At the r2SCAN meta-GGA level, Pb4In2Sr (space group #2) shows a formation energy of -0.21 eV/atom.
According to r²SCAN+rVV10, a Ge3Nb8SiTe16(100) slab (space group #2) has a surface energy of 0.17 J/m2.
According to r2SCAN meta-GGA, Ca5Mg4As6O24 (space group #98) has a formation energy of -2.40 eV/atom.
According to r2SCAN meta-GGA, CaTi6O12 (space group C2/m) has a volume of 11.9 Å³/atom.
At the r²SCAN+U+rVV10 level, Cr3Fe2O12 (space group #60) shows a formation energy of -1.59 eV/atom.
At the r2SCAN meta-GGA level, CrV3Ti2B2C4 (space group #59) shows a density of 5.56 g/cm³, an energy above competing phases of 24 meV/atom, a cohesive energy of 6.55 eV/atom and a states at Fermi level of 0.40 per eV per atom.
At the r2SCAN meta-GGA level, a TiGa7Mg15CuAg8S32(011) slab (space group #1) shows a surface energy of 0.58 J/m2.
At the r²SCAN+rVV10 level, Mn4Se3Br2 (space group #164) shows a formation energy of -1.01 eV/atom.
According to HSE06 hybrid DFT, SnHgCu2SeS3 (space group #8) has a computed band gap of 0.62 eV.
At the r2SCAN meta-GGA level, a Sn4Rh(10-12) slab (space group #152) shows a work function of 4.42 eV.
According to r2SCAN meta-GGA, MgAg2GeO4 (space group #10) has a magnetic moment of 0.00 μB/atom.
According to r2SCAN meta-GGA, WTl2O6 (space group #150) (remark: no self-trapped carrier was found) has an electron self-trapping energy of 0.00 eV.